Calculated properties

compound, functional, remark, "log10 kb (s⁻¹ per site, unit coverages) at 300 °C"
the reaction SiC* → C* + Si* on Al/Sc-terminated Al3Sc(111), harmonic transition-state theory on r2SCAN+rVV10//rev-vdW-DF2, the same calculation in rev-vdW-DF2 missed its lab check on barriers; an adsorbed atom has sunk below the surface, -0.2